DFT results

r-BN; r²SCAN+rVV10; calculated density: 2.34 g/cc; energy relative to competing phases: -1229 meV per atom; cohesive energy: 6.96 eV/atom [observed: density = 2.29 g/cm³ (r-BN); BN (phase not stated): cohesive energy = 6.68 eV per atom (tetrahedrally bonded form)]
ScAg2Al5 in Pmma; r2SCAN meta-GGA; calculated E_g: 0.00 eV